When crystalline IrW on amorphous Al2O3 with 2 O/nm² between them is calculated with r2SCAN (remark: a learned potential made the glass), the separated-electrode WF is 5.380 eV and the unrelaxed work of adhesion is 2.551 J/m2.

We ran r2SCAN on the crystalline Re3W/ZrO2 interface (remark: a learned potential made the glass) and found that its separated-electrode WF is 4.938 eV and its unrelaxed work of adhesion is 2.854 J/m2.

When crystalline ReTa on amorphous ZrO2 with 7 O/nm² between them is calculated with r2SCAN (remark: a learned potential made the glass), the separated-electrode WF is 5.067 eV and the unrelaxed work of adhesion is 3.480 J/m2.

When the MnRu/Al2O3 interface is calculated with r2SCAN (remark: a learned potential made the glass), the separated-electrode WF is 4.426 eV and the unrelaxed work of adhesion is 1.619 J/m2.

We ran r2SCAN on the largely disordered Lu3Ir/HfSiO4 interface, with 2 O/nm² at the interface (remark: a learned potential made the glass) and found that its separated-electrode WF is 3.072 eV and its unrelaxed work of adhesion is 3.408 J/m2.

We ran r2SCAN on the crystalline Hf3MoN4/Al2O3 interface, with 7 O/nm² at the interface (remark: a learned potential made the glass) and found that its separated-electrode WF is 5.338 eV.

When the Sr3Pt/Al2O3 interface is calculated with r2SCAN (remark: a learned potential made the glass), the separated-electrode WF is 2.555 eV.

When the crystalline Be/HfO2 interface, with 2 O/nm² at the interface is calculated with r2SCAN (remark: a learned potential made the glass), the separated-electrode WF is 4.341 eV and the unrelaxed work of adhesion is 2.555 J/m2.

When the largely disordered Be3Pt/ZrO2 interface is calculated with r2SCAN (remark: a learned potential made the glass), the separated-electrode WF is 4.265 eV and the unrelaxed work of adhesion is 3.541 J/m2.

We ran r2SCAN on crystalline Rh3Pt on amorphous Al2O3 with 2 O/nm² between them (remark: a learned potential made the glass) and found that its separated-electrode WF is 5.708 eV and its unrelaxed work of adhesion is 1.424 J/m2.

We ran r2SCAN on the crystalline Ta/Al2O3 interface, with 7 O/nm² at the interface (remark: a learned potential made the glass) and found that its separated-electrode WF is 4.723 eV and its unrelaxed work of adhesion is 1.785 J/m2.

When the largely disordered TlZr/HfO2 interface, with 7 O/nm² at the interface is calculated with r2SCAN (remark: a learned potential made the glass), the separated-electrode WF is 4.213 eV.